First-principles data

LDA gives trigonal Na₃BiAs₆Se₁₂ (space group P3̄, No. 147) (remark: doubtful: it includes the strain energy of another functional's geometry) a formation energy of -0.3 eV per atom.

r2SCAN predicts that tetragonal ZrAgGe (space group I4/mmm, No. 139) has a formation energy of -0.5 eV per atom.

r2SCAN predicts that rhombohedral Sc₃GaAl₃N₇ (space group R3m, No. 160) has a formation energy of -1.5 eV per atom.

r2SCAN gives LiAg2Cl3 (space group Cmcm) a formation energy of -1.1 eV per atom.

r2SCAN gives trigonal Ti₅Cu₃Co₂ (space group P3m1, No. 156) a formation energy of 0.2 eV per atom.

PBEsol gives trirutile-type nickel tantalate a formation energy of -2.4 eV per atom.

PBEsol predicts that HfTiS4 (space group C2/m) (remark: doubtful: it includes the strain energy of another functional's geometry) has a formation energy of -1.5 eV per atom.

PBEsol predicts that trigonal Sc₆O (space group P3̄1m, No. 162) has a formation energy of -0.9 eV per atom.

SOGGA predicts that orthorhombic LaMnCoP₂ (space group F222, No. 22) (remark: doubtful: it includes the strain energy of another functional's geometry) has a formation energy of -1.1 eV per atom.

PBEsol gives hexagonal Ni₅Si (space group P6̄2m, No. 189) a formation energy of -0.3 eV per atom.

HSE06 gives hexagonal PbZnSSe (space group P6₃mc, No. 186) a formation energy of -0.6 eV per atom.

HSE06 predicts that monoclinic WIr₂ (space group C2/m, No. 12) has a formation energy of -0.2 eV per atom.

PET-MAD-S 1.6 (machine-learned potential) predicts that orthorhombic RuGe (space group Pnma, No. 62) has a formation energy of -0.2 eV per atom.

PBE+U gives EuHgSnSe4 (space group Ama2) a formation energy of -1.0 eV per atom.

PET-OMAD-S (machine-learned potential) predicts that Zr3AlTe (space group Cmcm) has a formation energy of -0.4 eV per atom.

SCAN gives cubic YPdAu₄ (space group F4̄3m, No. 216) (remark: doubtful: it includes the strain energy of another functional's geometry) a formation energy of -0.6 eV per atom.